DFT results

We ran G₀W₀@HSE06 on Mo<sub>2</sub>ZnO<sub>4</sub> (Fd-3m) (start: HSE06) and found that its G0W0 quasiparticle band gap with an HSE06 starting point is 2.78 eV, its smallest same-spin direct gap from G0W0 on top of HSE06 is 2.80 eV, its CBM exchange splitting (G0W0, HSE06 starting point) is 0.00 eV and its energy separation between spin-up and spin-down valence band maxima from one-shot GW on HSE06 is 0.00 eV.

When CrAl<sub>3</sub>O<sub>6</sub> (R3) (start: HSE06) is calculated with G₀W₀@HSE06, the G0W0 quasiparticle band gap with an HSE06 starting point is 6.77 eV, the smallest same-spin direct gap from G0W0 on top of HSE06 is 6.81 eV, the CBM exchange splitting (G0W0, HSE06 starting point) is 0.07 eV and the energy separation between spin-up and spin-down valence band maxima from one-shot GW on HSE06 is 1.46 eV.